Simulation summary

| crystal | symmetry | system | theory | unpaired electrons (charge +1) | unpaired electrons (charge 0) | unpaired electrons (charge -1) | unpaired electrons (charge -2) | unpaired electrons (charge -3) |
|---|---|---|---|---|---|---|---|---|
| bismuth iridium sulfide BiIrS | P2₁3, #198 | Ir vacancy (V_Ir) | r2SCAN with HSE06 band edges | 0.00 | 1 | 0.00 | 1 | 0.00 |